Computed values

Q: What does DD-r2SCANH with spin-orbit coupling give for lutetium bismuth oxide (LuBi3O6) [R-3]?
A: The DD-r²SCANH direct–fundamental gap difference E_g,dir − E_g is 0.11 eV.

Q: What does r2SCAN+rVV10 give for a (021)-oriented Cu2ZnSnTe3Se surface [Cm]?
A: The surface formation energy is 0.5 J/m2.

Task: estimate the r2SCAN result for aluminum molybdenum oxide (AlMoO4) [C2/m].
Answer: E_f -2.6 eV per atom

Task: estimate the r2SCAN result for Mn3FeAl4 [P4/mmm].
Answer: crystal density 5.01 g/cc, energy relative to the most stable decomposition products 14 meV atom⁻¹, cohesive energy 3.88 eV per atom and N(E_F) 0.49 per eV per atom

Q: What does r2SCAN give for a (331)-oriented Ac2Te2O7 surface [Fd-3m] (remark: perhaps lowered by a distortion)?
A: The surface formation energy is 0.2 J/m2.

Q: What does HSE06 give for Ag15CuBe8Ge8O32 [C2]?
A: The calculated band-gap energy is 1.6 eV.

Q: What does RPBE give for a (101)-oriented intermetallic TbNiZn surface [Pnma]?
A: The RPBE molecular adsorption energy of N2 is -0.38 eV.

Q: What does r2SCAN give for calcium thorium phosphate [Pnma]?
A: The net spin moment is 0.0 Bohr magnetons per atom.